Computed values

aluminum nitride (AlN) by PBE -> lowest optical phonon at the zone centre (negative if imaginary) 237.0 cm⁻¹, mean electronic relative permittivity 4.541; vs observed: electronic permittivity 4.6
orthorhombic SnSiO4 (Cmmm, orthorhombic), +1.6% biaxial strain parallel to (100) by PBE -> longest distance from Sn to its first shell of neighbours 2.142 Å, strain normal to the (100) plane -0.764 %
tetragonal HfNbC2 (P4/mmm, tetragonal) by PET-MAD-S 1.6 (machine-learned potential) -> volume 11.8 Å³ per atom
perovskite MgGeO3 (Pnma), -0.5% biaxial strain in the (001) plane by LDA -> electron effective mass 0.38 electron masses
rhombohedral MgZnSiGeO6 (R3, rhombohedral), uniaxially strained by +0.5% along [0001] by RPBE (remark: doubtful) -> hole mass (harmonic mean over directions) 2.277 m_e
chalcopyrite copper indium diselenide by r²SCAN -> lattice constant a 5.804 Å, lattice constant c 11.67 Å, density 5.680 g/cm³, mean distance to the nearest neighbour 2.473 Å, shortest distance from Cu to another atom 2.423 Å; vs observed: a = 5.773, c = 11.55 Å, density 5.77 g/cm³ (chalcopyrite)
orthorhombic Fe2GeO (Cmmm, orthorhombic) by PBEsol -> formation energy -0.30 eV per atom
orthorhombic germanium difluoride (GeF2) (Pnma, orthorhombic), ε_biax = +1.5% in the (001) plane, all other strains zero by revPBE+D3(BJ) (remark: doubtful) -> hole mass (harmonic mean over directions) 5.491 m_e
monoclinic Ga2AlN3 (Cm, monoclinic) by PBE -> volume 11.4 Å³ per atom
tetragonal LuCoGa5 (P4/mmm, tetragonal), uniaxially strained by -3% along [001] by LDA -> volume 15.3 Å³ per atom
tetragonal hafnium dioxide, -2% biaxial strain parallel to (001) by PBE -> strain normal to the (001) plane 0.954 %
tetragonal Sn2ZrTiO6 (P4mm, tetragonal) by PBE -> electron effective mass 0.99 electron masses
orthorhombic TiSnO4 (Pmma, orthorhombic) by MACE-MPA-0 (machine-learned potential) -> formation energy -2.28 eV per atom
cubic Mo6AgPt (Pm-3, cubic) by EAM (force field) -> volume 16.3 Å³ per atom
orthorhombic Ni5AuZn6 (Pmmm, orthorhombic), ε_biax = +3% in the (100) plane, all other strains zero by PBEsol -> density of states within about 0.4 eV of the Fermi level 0.389 states/eV per atom, energy relative to the unstrained cell 21.13 meV/atom, mean in-plane stress, positive in tension 8.954 GPa
trigonal NaLi5As2 (P3m1, trigonal) by LDA -> elastic constant C13 10.67 GPa, elastic constant C33 73.95 GPa, elastic constant C44 21.55 GPa, Poisson's ratio (Hill average) 0.192, longitudinal speed of sound in a polycrystal 5.380 km/s, transverse speed of sound in a polycrystal 3.324 km/s
tetragonal zirconium titanate (ZrTiO4) (I-4m2, tetragonal), -1% biaxial strain parallel to (001) by rigid-ion Morse (force field) -> lowest optical phonon at the zone centre (negative if imaginary) 217.9 cm⁻¹
titania(B) by GFN1-xTB (tight binding) -> theoretical band gap 2.09 eV; vs observed: band gap 3.0 eV (TiO2 (B), n-type)
trigonal InGa3TeSe3 (P3m1, trigonal) by PBE+D3(BJ) (remark: doubtful: the gap is so narrow that the bands may be inverted) -> hole mass (harmonic mean over directions) 0.105 m_e
tetragonal Al4P3As (P-4m2, tetragonal), +1.5% biaxial strain parallel to (001) by PBE (remark: doubtful) -> electron effective mass 0.34 electron masses
trigonal Sn4GeSiO8 (P3m1, trigonal) by RPBE (remark: doubtful) -> hole mass (harmonic mean over directions) 0.896 m_e
nickel (Ni) by PBE -> bulk modulus 197 GPa; vs observed: bulk modulus 183 GPa (polycrystal, 293 K)
SnO, sheet by RPBE -> lowest optical phonon at the zone centre (negative if imaginary) 98.72 cm⁻¹
rhombohedral Cd4SSe3 (R3m, rhombohedral) by PBEsol -> volume 27.4 Å³ per atom